Computed values

According to rev-vdW-DF2, a single Pt-for-Co substitution 4.1 Å under the mixed Al–Co termination of CoAl(110) has a Pt height above the topmost atoms of the clean surface of -4.11 Å, a Δr(Pt) relative to the lattice site of 0.03 Å, a distance between Pt and the closest Al atom of 2.53 Å, a distance between Pt and the closest Co atom of 2.83 Å, an atoms-in-molecules (AIM) charge of platinum of -2.67 e and a max. host atom displacement of 0.13 Å.
According to rev-vdW-DF2, one Pt solute atom at a top-plane substitutional site of the Mo(321) stepped surface has a Pt height above the topmost atoms of the clean surface of 0.00 Å, a Δr(Pt) relative to the lattice site of 0.03 Å, a distance between Pt and the closest Mo atom of 2.61 Å, an atoms-in-molecules (AIM) charge of platinum of -1.07 e and a max. host atom displacement of 0.10 Å.